r2SCAN ΔSCF on HSE06+D3(BJ) geometries predicts that an O atom (bonded to 1 H at 0.96 Å and 2 Al at 1.82 to 1.88 Å; 0.5 Å from the defect's centre; 1.9 Å into the amorphous Al2O3 from the interface) at an O dangling bond (backed by two Al) with added H (charge 0; 1.7 Å into the amorphous Al2O3 from the interface) in a stack of a-Al$_{2}$O$_{3}$/1L-MoS$_{2}$ heterostructure (remark: atoms' shifts narrowly missed their lab check; one small model of the interface; includes a wider rearrangement of the stack) has an E$_{B}$(O 1s, with defect) − E$_{B}$(O 1s, same atom without defect) of -0.11 eV.
optB86b-vdW predicts that a 4-monolayer-thick WSe$_{2}$ film stacked AbA/BcB/CbC/AcA from bottom to top (sites lettered from the bottom, anions in capitals) (remark: not checked against measurements) has a van der Waals gap between the facing atomic planes of layers 1 and 2 from the bottom of 3.198 Å, a van der Waals gap between the facing atomic planes of layers 2 and 3 from the bottom of 3.189 Å and a van der Waals gap between the facing atomic planes of layers 3 and 4 from the bottom of 3.198 Å.
RPBE on r2SCAN geometries gives Ru_Ni in a-Ni$_{60}$Nb$_{40}$ (mean over sites) (remark: the same calculation in r2SCAN missed its lab check; a learned potential made the glass; only 2 sites gave a value; sites were chosen for an easy hop of the host's atom) an E$_{a}$(vacancy hop) − E$_{a}$(Ni self-hop), from barrier difference minus vacancy binding of -0.10 eV.
HSE06 hybrid DFT predicts that a Hf-for-Pb substitution in tetragonal lead titanate (remark: spin-orbit coupling matters here, and is left out; less sure for a partly filled d or f shell; the host's gap is unsure) has a trap level E$_{t}$ − E$_{v}$ (2+/+) of 2.65 eV and a trap depth E$_{c}$ − E$_{t}$ (2+/+) of 0.50 eV.
B2GP-PLYP-D3(BJ)//ωB97X-D3(BJ) predicts that electron-impact ion-pair formation from gas-phase ReO$_{2}$(NH$_{2}$) producing ReO$_{2}$⁻ and NH$_{2}$⁺ (remark: not checked against measurements) has a 0 K thermochemical limit for the reaction of 13.46 eV.
LC-ωPBE-D3(BJ)/SMD//B3LYP-D4 gives the aqueous cleavage of the Si-Si bond of Si(OH)3-SiH3 (a cluster model of silicon) by F⁻ (6 further explicit waters, etchant at 1 mol/L, associative path) (remark: this method missed its lab check) a ΔG(separated reactants → reactant complex) at 25 °C of 4.7 kJ mol⁻¹, a Gibbs free energy of the first transition state (Si-F bond formation) relative to the separated reactants at 25 °C of 34.2 kJ mol⁻¹, a free energy of intermediate 1 (adduct) at 25 °C with respect to the separated reactants of 27.8 kJ mol⁻¹, a free energy of the Si–Si cleavage transition state TS2 at 25 °C relative to the reactants at infinite separation of 60.9 kJ mol⁻¹, a Gibbs free energy change at 25 °C from the separated reactants to the second intermediate, with the bond broken and a new group bonded to the central atom of 35.7 kJ mol⁻¹ and a TS3 free energy referenced to the free reactants (H transfer, 25 °C) of 33.0 kJ mol⁻¹.
r2SCAN meta-GGA predicts that the Σ5 (001) twist grain boundary in rock-salt ZrN (remark: not checked against measurements) has a GB energy of 2.12 J/m² and a V$_{exc}$ per unit area of 0.57 Å.
PBE0-D3(BJ)//ωB97X-D3(BJ) predicts that the gas-phase dissociation Ru(EtCp)(CO)2 → Ru(CO)2 + EtCp (remark: not checked against measurements) has a D_0 of 4.06 eV.
r2SCAN-D4/SMD//B3LYP-D4 with no outer waters gives the aqueous half-reaction [MoO(OH)3(H2O)] + H2O + H⁺ + e⁻ ⇌ [Mo(OH)4(H2O)2] (remark: the same calculation in ωB97M-V/SMD missed its lab check; the method's mean absolute error on like measurements is 0.26 V) a standard potential E° vs. SHE of -0.76 V.
r2SCAN meta-GGA gives migration of the $\mathrm{Sn_{N}}$–$\mathrm{V_{N}}$ pair in TiAlN$_{2}$ in No. 141 (an ordered alloy) a q$_{Bader}$(Sn) at the transition state of -1.28 e, a magnetic moment of Sn at the transition state of 0.0 Bohr magnetons, a relaxation volume ΔV$_{rel}$ at the transition state of 29.3 Å^3, a shortest Sn–N separation in the transition-state geometry of 2.19 Å, a shortest Sn–Al separation in the transition-state geometry of 2.34 Å and a shortest Sn–Ti separation in the transition-state geometry of 2.37 Å.
CCSD(T)//ωB97X-D3(BJ) gives the LaH(OH) + H⁺ + 2e⁻ channel in the electron ionization of gas-phase LaH$_{2}$(OH) (remark: not checked against measurements) a 0 K thermochemical limit for the reaction of 16.45 eV.
HSE06 on r2SCAN geometries gives an O atom (bonded to 2 Ga and 1 Zn at 1.83 to 2.16 Å) in amorphous Ga-Zn oxide (Ga:Zn = 2:1) (defect-free, quenched sample 1) (remark: such values missed their lab check; a learned potential made the glass) an electric quadrupole coupling constant C_Q of the O-17 nucleus of 3.88 MHz.
HSE06 on r2SCAN geometries gives an O atom (bonded to 3 In and 1 Zn; 2.49 Å from the defect) at an O vacancy holding one H (charge -1; as H on metal; the missing O was bonded to 1 Ga and 2 Zn; nearest metals Zn at 1.6 Å, Zn at 1.9 Å, Ga at 2.0 Å, Zn at 2.9 Å and Ga at 3.3 Å) in In-Ga-Zn oxide (amorphous, 1:1:2 metal atomic ratio) (remark: such values missed their lab check; a learned potential made the glass; it may ionize in a larger cell; metals trap two of the electrons, and in HSE06 such forms are almost never as stable as charge +1) an electric quadrupole coupling constant C_Q of the O-17 nucleus of 4.55 MHz.
HSE06 hybrid DFT predicts that the O-P pair ($\mathrm{O_{C}}$–$\mathrm{P_{Si}}$) in 4H-silicon carbide in No. 186 (in its lowest form at each charge) (remark: not checked against measurements) has a trace of the relaxation volume tensor for q = +2, E$_{F}$ at the VBM of -0.3 Å^3, a ΔV$_{rel}$ (q = +2, E$_{F}$ = E$_{C}$) of 0.4 Å^3, a ∂E^f/∂ε$_{biax}$, (001) plane, tensile ε > 0, q = +2, E$_{F}$ = VBM of -124 meV/%, a minimum ∂E$_{form}$/∂ε over orientations, uniaxial tension along [100] with lateral relaxation, charge state +2, Fermi level at E$_{v}$ of -95 meV/% and a maximum strain derivative of the defect formation energy over orientations, uniaxial tension along [100], charge state +2, Fermi level at the VBM of 43 meV/%.
r2SCAN+rVV10//rev-vdW-DF2 gives the Co(0001) surface with adsorbed single Co atoms (0.85 nm² cell) (remark: not checked against measurements; its magnetic state may differ from rev-vdW-DF2's) an E$_{f}$ per adsorbate at 18.8 nm⁻² (average, referenced to bulk Co) of 0.05 eV.
PBEsol ΔSCF on r2SCAN+rVV10 geometries gives an N atom (bonded to 2 C and Hf, and to Mg of the surface; N-C 1.46 Å, N-Hf 2.15 Å, N-surface Mg 2.29 Å; one of 2 alike) of intact adsorbed Hf(NMe2)4 on bare (100) face of MgO (coverage 0.71 per nm²) (remark: not checked against measurements) a N 1s binding energy shift relative to N bonded to 2 C and one Hf in gas-phase TDMAH of -0.61 eV.
r2SCAN meta-GGA gives an O atom (bonded to 2 In and 1 Ga; 2.18 Å from the defect) at an O vacancy (charge 0; the missing O was bonded to 1 In, 1 Ga and 1 Zn; nearest metals Ga at 1.4 Å, Zn at 1.8 Å, In at 2.2 Å, Zn at 3.0 Å and In at 3.5 Å) in InGaZnO$_{4}$ (amorphous, low density, 5.24 g/cm³) (remark: not checked against measurements; a learned potential made the glass; with the core hole its sign may differ) an O 1s binding energy shift without final-state effects, relative to the O average in the defect-free film of 0.03 eV and an initial-state O 1s core-level binding energy shift relative to the same atom in the defect-free structure of 0.10 eV.
CCSD(T)//ωB97X-D3(BJ) predicts that the gas-phase dissociative ionization e⁻ + nBuOH → CH3CH2CH2CH2O⁺ (rearranged) + H + 2 e⁻ (parent molecule: 1-butanol) has a 0 K thermochemical limit for the reaction of 10.50 eV.
B2GP-PLYP-D3(BJ)//ωB97X-D3(BJ) predicts that the gas-phase dissociative ionization e⁻ + AsH2(OtBu) → AsH(OtBu)⁺ + H + 2 e⁻ (remark: not checked against measurements) has a 0 K thermochemical limit for the reaction of 10.26 eV.
transition-state theory on HSE06-D3(BJ)//r2SCAN+rVV10 gives the reaction O-H* + Mo(NtBu)2(NMe2)2 → O-Mo(NtBu)2(NMe2)* + HNMe2 (Mo(NtBu)2(NMe2)2 = bis(tert-butylimido)bis(dimethylamido)molybdenum) at a full inhibitor layer of acetic acid (bound by AcOH + OH* → C2H3O2* + H2O; 3.4 per nm²) on amorphous SiO$_{2}$ surface bearing 4.1 OH groups per nm² (1.45 nm² cell, gas at 10 Pa) (remark: not checked against measurements; an unconfirmed saddle; one patch of a glass that a learned potential made; the separated products may be too high; the slab has a lower form; with estimated vibrations) a log10 of the net turnover frequency in s⁻¹ at 150 °C, neglecting competing reactions of -6.6, a log10 of the net turnover frequency in s⁻¹ at 250 °C, neglecting competing reactions of -6.5 and a log10 of the net turnover frequency in s⁻¹ at 350 °C, neglecting competing reactions of -6.4.
PBEsol on rescaled r2SCAN geometries predicts that a free-standing 3.02 nm thick (0001) film of MoP in P-6m2 (19 atomic layers, both faces P-terminated) (remark: this method missed its lab check on elements' work functions) has a WF of 5.49 eV.
rev-vdW-DF2 on r2SCAN+rVV10 geometries predicts that one He atom in SiOCN glass (H atomic fraction 11%, model stoichiometry Si$_{40}$O$_{40}$N$_{18}$C$_{10}$H$_{14}$) (remark: not checked against measurements; the glass is a bond-switching model) has a median over 5 cells of the minimum solution energy (relative to the free gas, negative if bound) of -0.06 eV.
HSE06 hybrid DFT predicts that the Pt-O pair ($\mathrm{Pt_{Si}}$–$\mathrm{O_{i}}$) in silicon (charge +1, spin 1/2, about Cs symmetry) (remark: probably depends on the cell's size) has a combined contribution of all oxygen atoms to the net spin magnetisation of 0.01 electrons, a combined contribution of all platinum atoms to the net spin magnetisation of 0.16 electrons and a combined contribution of all silicon atoms to the net spin magnetisation of 0.83 electrons.
r2SCAN on r2SCAN+rVV10 geometries gives a C atom (in C3H9Si; bonded to 3 H and Si; one of 3 alike) of reacted SiMe3Cl (split into C3H9Si (on O) and Cl (on Hf)) on OH-terminated m-HfO$_{2}$(001) (7.6 bridging OH nm⁻²) (coverage 0.95 per nm²) (remark: other products may be lower) an initial-state Bader charge of C (no core hole) of -0.75 e, a Bader charge on C in the core-hole state, including the charge of the hole of -1.42 e, a gain in QTAIM electron population of the adsorbate due to the core hole (exaggerates the charge transfer) of 0.11 and a peak-to-peak variation of the initial-state carbon 1s shift among like atoms of 0.32 eV.